{"formula": "aniline adsorbed on bare rutile GeO2(110)", "case": "coverage 0.93 per nm², intact", "xc": "ωB97M-V//r2SCAN+rVV10", "remark": "depends on the slab's thickness", "adsorption energy E_ads (negative = exothermic) [eV]": -2.34}
{"formula": "AlCl3 adsorbate on RuAl(100) (Al termination) precovered with acetylacetonate at 2.5 nm⁻²", "case": "1.61 nm² cell, acac: acetylacetonate", "xc": "r2SCAN+rVV10//rev-vdW-DF2", "remark": "the same calculation in rev-vdW-DF2 missed its lab check on clean surfaces", "E_ads (negative if bound) [eV]": -3.16}
{"formula": "Ti(CH3)2Cp2 adsorbed on Si-terminated C54-TiSi2(111) precovered with 2.8 (Cp) per nm²", "case": "in-plane cell area 1.82 nm²", "xc": "r2SCAN+rVV10//rev-vdW-DF2", "remark": "the same calculation in rev-vdW-DF2 missed its lab check on clean surfaces", "E_ads (negative if bound) [eV]": -0.85, "ΔE_ads relative to the clean surface (positive = weaker adsorption) [eV]": -0.15}
{"formula": "H2O2 on NH-terminated θ-TaN(0001), a complete NH layer occupying the next N sites", "case": "molecular adsorbate, areal density 1.12 nm⁻²", "xc": "rev-vdW-DF2", "remark": "not checked against measurements; an idealized termination", "adsorption energy E_ads (negative = exothermic) [eV]": -0.38}
{"formula": "EtSH adsorbed on Si(111), with one OH on each top Si atom", "case": "molecular adsorbate, areal density 0.87 nm⁻²", "xc": "rev-vdW-DF2//r2SCAN+rVV10", "remark": "not checked against measurements; an idealized termination", "adsorption energy E_ads (negative = exothermic) [eV]": -0.55}
{"formula": "CoCp(CO)2 adsorbed on Co/Si-terminated CoSi(100) precovered with 5.1 CH3 per nm²", "case": "1.56 nm² cell", "xc": "rev-vdW-DF2", "remark": "this method missed its lab check on clean surfaces", "E_ads (negative if bound) [eV]": -1.75, "ΔE_ads relative to the clean surface (positive = weaker adsorption) [eV]": 0.47}
{"formula": "Ir(CH2CHCH2)3 on NH/Ir(211) at a precoverage of 7.7 NH/nm²", "case": "in-plane cell area 1.82 nm²", "xc": "RPBE//rev-vdW-DF2", "remark": "the same calculation in rev-vdW-DF2 missed its lab check on clean surfaces", "E_ads (negative if bound) [eV]": 1.72, "ΔE_ads relative to the clean surface (positive = weaker adsorption) [eV]": 4.58}
{"formula": "CF2 adsorbed on an α-cristobalite SiO2(101) slab carrying 4.9 Cl per nm²", "case": "molecular adsorbate, areal density 0.61 nm⁻²", "xc": "rev-vdW-DF2//r2SCAN+rVV10", "remark": "not checked against measurements; at best metastable, as a reacted form is lower in r2SCAN+rVV10", "adsorption energy E_ads (negative = exothermic) [eV]": -0.17}